Simulation summary

Within HSE, Co_{Ge} in rutile GeO2 (charge -2, spin 3/2, about D2h symmetry, nucleus: Ge with 6 O at 1.81 to 1.93 Å, 2.84 Å from the atom with the most spin, mean of 2 alike) is found to have a CQ(⁷³Ge) of -32.0 MHz, a quadrupole asymmetry parameter of 0.07, a local spin population from Voronoi analysis of -0.001 electrons and a s-projected spin magnetization within the atom's PAW sphere of -0.002 electrons.